Q: What does PBE+D3(BJ) give for trigonal lanthanum lutetium oxide (P3m1) (remark: doubtful)?
A: The conduction-band effective mass is 1.28 m_e.

Q: What does PBE give for monoclinic Li<sub>2</sub>TaNbO<sub>6</sub> (C2) (uniaxial [010] strain of +1%) (remark: doubtful)?
A: The conduction-band effective mass is 3.76 m_e.

Task: estimate the PBE+D3(BJ) result for rhombohedral LaAgSeTe (R3m) (remark: doubtful: the cell's symmetry or starting geometry may have kept it from a lower structure).
Answer: conduction-band effective mass 0.66 m_e

Task: estimate the LDA result for α-cristobalite-like CO2 (P41212).
Answer: conduction-band effective mass 0.91 m_e

Q: What does PBE give for orthorhombic TiSnO<sub>4</sub> (Pnc2) (uniaxial strain ∥ [010]: -2.4%, transverse dimensions constant)?
A: The conduction-band effective mass is 1.17 m_e.

Q: What does PBE give for monoclinic In<sub>2</sub>SiGeO<sub>7</sub> (Cm) (uniaxial [001] strain of +1.6%)?
A: The conduction-band effective mass is 0.30 m_e.

Task: estimate the PBE result for SnSi3O8 (Pmm2).
Answer: conduction-band effective mass 0.33 m_e

Task: estimate the PBEsol result for monoclinic ScGa<sub>2</sub>In<sub>3</sub>N<sub>6</sub> (C2/m) (uniaxial [001] strain of +1%).
Answer: conduction-band effective mass 0.14 m_e

Q: What does PBE+D3(BJ) give for monoclinic Ag<sub>2</sub>GaAlO<sub>4</sub> (C2/m) (under 20 GPa pressure)?
A: The conduction-band effective mass is 0.29 m_e.

Q: What does PBE+D3(BJ) give for trigonal In<sub>4</sub>Se<sub>3</sub>S (P3m1) (P3m1 site ordering, fraction of unlike pairs = 0%)?
A: The conduction-band effective mass is 0.08 m_e.

Task: estimate the rev-vdW-DF2 result for monoclinic AlB<sub>4</sub>N<sub>3</sub>P<sub>2</sub> (Cm).
Answer: conduction-band effective mass 0.56 m_e

Task: estimate the BLYP result for tetragonal niobyl arsenate (P4/nmm).
Answer: conduction-band effective mass 0.48 m_e

Task: estimate the r²SCAN+D4 result for Al2SeS (P-6m2) (+3% biaxial strain in the (0001) plane).
Answer: conduction-band effective mass 0.68 m_e

Task: estimate the PBE result for Sr2HfTiO6 (Amm2) (-0.8% biaxial strain in the (001) plane) (remark: doubtful).
Answer: conduction-band effective mass 2.32 m_e

Task: estimate the PBEsol result for aluminium antimonide (uniaxial [111] strain of -1%) (remark: doubtful: the k-points may have missed a band edge, or a crossing of bands).
Answer: conduction-band effective mass 0.34 m_e
In the lab, unstrained AlSb (F-43m) shows an electron mass of 0.3 m_e (approximate).

Task: estimate the PBE result for orthorhombic Zr<sub>2</sub>TiSiO<sub>8</sub> (Cmmm) (uniaxial strain ∥ [100]: -3%, transverse dimensions constant) (remark: doubtful).
Answer: conduction-band effective mass 1.66 m_e

Q: What does BLYP give for orthorhombic NaLiIn<sub>2</sub>Se<sub>4</sub> (C222<sub>1</sub>)?
A: The conduction-band effective mass is 0.24 m_e.

Q: What does rev-vdW-DF2 give for orthorhombic Pb<sub>2</sub>SSe (Amm2)?
A: The conduction-band effective mass is 0.15 m_e.

Q: What does PBEsol give for rhombohedral KGaSTe (R3m)?
A: The conduction-band effective mass is 0.12 m_e.

Q: What does PBEsol give for monoclinic Na<sub>3</sub>BN<sub>2</sub> (P2<sub>1</sub>/c) (-0.8% isotropic strain within the (100) plane)?
A: The conduction-band effective mass is 0.45 m_e.

Task: estimate the PBE result for a two-dimensional crystal of Hf<sub>3</sub>ZrSe<sub>8</sub> (uniaxially strained by +3% along a shortest lattice vector).
Answer: conduction-band effective mass 0.35 m_e

Q: What does rVV10 give for monoclinic ZrPtS<sub>4</sub> (P2/m)?
A: The conduction-band effective mass is 0.42 m_e.

Task: estimate the PW91 result for rhombohedral Sn<sub>4</sub>S<sub>7</sub>Se (R3m) (ε<sub>biax</sub> = +3.6% in the (0001) plane, all other strains zero).
Answer: conduction-band effective mass 0.24 m_e

Task: estimate the PBEsol result for orthorhombic barium lead oxide (uniaxial [100] strain of +1%) (remark: doubtful: the gap is so narrow that the bands may be inverted).
Answer: conduction-band effective mass 0.59 m_e